rhombohedral perovskite KNbO$_3$, neutral vacant oxygen site (VO), 35-atom cell, from the pure elements by MACE-MPA-0 (machine-learned potential) -> energy of formation 4.2 eV
α-Sn (Fd-3m), neutral Sn vacancy, 32-atom cell, from the pure elements by GFN1-xTB (tight binding) -> energy of formation 1.3 eV; vs measured: Sn (I41/amd): vacancy formation energy = 0.51 eV (assignment to single vacancy uncertain)
monoclinic Li$_3$FeN$_2$ (C2/c), neutral lithium-on-iron antisite defect (LiFe), 24-atom cell, from the pure elements by MACE-MPA-0 (machine-learned potential) -> energy of formation -0.5 eV
rock-salt PbS, neutral vacant sulfur site (VS), 32-atom cell, Pb-rich by PBE -> energy of formation 0.9 eV
PbSnS2 (Amm2), neutral Pb vacancy, 24-atom cell, from the pure elements by PBEsol -> energy of formation 1.9 eV
CsCaH3 (R-3m), neutral Cs vacancy, under -1% of biaxial strain in the (111) plane (on the ordered crystal's own axes), 45-atom cell, from the pure elements by revTPSS (remark: doubtful: it includes the strain energy of another functional's geometry) -> energy of formation 3.9 eV
W3MoS8 (Pmm2), neutral S vacancy (site 3 of 4), 24-atom cell, from the pure elements by LDA (remark: doubtful: it includes the strain energy of another functional's geometry) -> energy of formation 4.0 eV
monoclinic Mg$_5$Zn$_2$O$_7$ (C2/m), neutral vacant oxygen site (VO) (next to 4 Mg and 2 Zn), 56-atom cell, from the pure elements by PBEsol -> energy of formation 5.5 eV
trigonal InGa$_3$TeSe$_3$ (P3m1), neutral vacant selenium site (VSe) (site 2 of 3), under -2.4% of biaxial strain in the (0001) plane (on the ordered crystal's own axes), 32-atom cell, from the pure elements by LDA (remark: doubtful: it includes the strain energy of another functional's geometry) -> energy of formation 2.0 eV
wurtzite MgO, neutral vacant magnesium site (VMg), 36-atom cell, Mg-rich by MACE-MPA-0 (machine-learned potential) -> energy of formation 7.1 eV
zinc-blende CdS, neutral vacant cadmium site (VCd), 32-atom cell, S-rich by SevenNet-l3i5 (machine-learned potential) -> energy of formation 1.9 eV
orthorhombic Sr$_2$Ni$_2$SiGe (Pmm2), neutral vacant germanium site (VGe), 24-atom cell, from the pure elements by BLYP (remark: doubtful: it includes the strain energy of another functional's geometry) -> energy of formation 1.4 eV
monoclinic Ti$_2$SiGe (P2/m), neutral vacant silicon site (VSi), under +1.5% of biaxial strain in the (001) plane (on the ordered crystal's own axes), 24-atom cell, from the pure elements by PBEsol -> energy of formation 2.3 eV
monoclinic Y$_2$TaNbO$_8$ (C2), neutral vacant yttrium site (VY) (site 2 of 2), 24-atom cell, from the pure elements by PBE (remark: doubtful: it includes the strain energy of another functional's geometry) -> energy of formation 14.3 eV
triclinic Bi$_3$SbTe$_6$ (P1), neutral antimony-on-tellurium antisite defect (SbTe) (site 3 of 6), 30-atom cell, from the pure elements by PBE+D3(BJ) -> energy of formation 0.7 eV
calcite-type GaBO$_3$, neutral lithium interstitial defect (Li$_{\mathrm{i}}$), 40-atom cell, from the pure elements by r2SCAN (remark: doubtful: it includes the strain energy of another functional's geometry) -> energy of formation 2.0 eV
orthorhombic NiSnO$_2$Cl$_2$ (Pmm2), neutral vacant nickel site (VNi), 24-atom cell, from the pure elements by rev-vdW-DF2 -> energy of formation 1.6 eV
orthorhombic Ge$_7$Si (Amm2), neutral germanium-on-silicon antisite defect (GeSi), 32-atom cell, Ge-rich by LAK (remark: doubtful: it includes the strain energy of another functional's geometry) -> energy of formation 0.2 eV
HfZr2TiO8 (I-4), neutral Zr vacancy (4-fold site), 24-atom cell, from the pure elements by MACE-MPA-0 (machine-learned potential) -> energy of formation 15.2 eV
2H-SiC (P63mc), neutral F interstitial, 48-atom cell, Si-rich by LDA (remark: doubtful: it includes the strain energy of another functional's geometry) -> energy of formation 1.4 eV
monoclinic Y$_3$GaAlN$_5$ (Cm), neutral vacant yttrium site (VY) (site 3 of 3), 30-atom cell, from the pure elements by PET-OMat-S (machine-learned potential) -> energy of formation 7.4 eV
rhombohedral Hf$_2$CN (R$\bar{3}$m), neutral vacant carbon site (VC), 28-atom cell, from the pure elements by PBE -> energy of formation 2.1 eV
chalcopyrite CuAlSe$_2$, neutral aluminum-on-copper antisite defect (AlCu), 32-atom cell, from the pure elements by vdW-DF-cx -> energy of formation 2.2 eV
rock-salt SnTe (Fm$\bar{3}$m), neutral fluorine interstitial defect (F$_{\mathrm{i}}$), 32-atom cell, Te-rich by SevenNet-0 (machine-learned potential) -> energy of formation -2.4 eV
cubic SiO$_2$ (P2$_1$3), neutral vacant oxygen site (VO) (site 2 of 2), 24-atom cell, Si-rich by r2SCAN -> energy of formation 1.1 eV
ZrTa2C3 (P-3m1), neutral Ta-on-Zr antisite, 24-atom cell, from the pure elements by PBEsol -> energy of formation 0.8 eV
rhombohedral Ga$_3$AlP$_2$As$_2$ (R3m), neutral vacant phosphorus site (VP) (site 2 of 2), 32-atom cell, from the pure elements by MS2 (remark: doubtful: it includes the strain energy of another functional's geometry) -> energy of formation 3.5 eV
Hf4ZrC5 (C2/m), neutral C vacancy (next to 6 Hf), 30-atom cell, from the pure elements by r2SCAN -> energy of formation 1.6 eV
monoclinic GeSi$_9$ (Cm), neutral lithium interstitial defect (Li$_{\mathrm{i}}$), 30-atom cell, Si-rich by PBEsol -> energy of formation 0.1 eV
LuInAsCl, neutral In-on-Lu antisite in a sheet, 36-atom cell, from the pure elements by WC (remark: doubtful: it includes the strain energy of another functional's geometry) -> energy of formation 3.2 eV
gamma-Ge3N4 (Fd-3m), neutral Ge vacancy (4-fold site), 28-atom cell, N-rich by PET-OMat-S (machine-learned potential) -> energy of formation 7.6 eV
monoclinic TiNbAl$_6$ (C2/m), neutral vacant aluminum site (VAl) (next to 8 Al, 3 Nb and 1 Ti), 24-atom cell, from the pure elements by SCAN (remark: doubtful: it includes the strain energy of another functional's geometry) -> energy of formation 2.9 eV